First-principles data

Within RPBE//rev-vdW-DF2, CHC* + O* → C2* + OH* on Rh(100) is found to have an activation barrier from the separately adsorbed reactants of 1.21 eV.
the surface reaction N2H4(ads) + Cl(ads) → NH2NH(ads) + HCl(ads) on Ir(111) bearing 7.8 preadsorbed Cl per nm² (periodic surface cell of 1.03 square nanometres) was studied in RPBE//rev-vdW-DF2 (remark: the layer rearranges into a higher form than its reference, and a lower one may exist; the barrier may be too high, as the path starts above the reactants' lowest state; the search may have missed a lower arrangement of the layer), where its activation barrier from the separately adsorbed reactants equals 0.73 eV.
Within r2SCAN+rVV10//rev-vdW-DF2, the reaction Ru(CH2CHCH2)2(cod)* + O* → Ru(CH2CHCH2)(CH2CCH2)(cod)* + OH* on Ru(0001) precovered with 7.5 O per nm² (1.59 nm² cell, cod: 1,5-cyclooctadiene) (remark: the same calculation in rev-vdW-DF2 missed its lab check on clean surfaces' barriers) is found to have an activation barrier from the separately adsorbed reactants of 1.70 eV.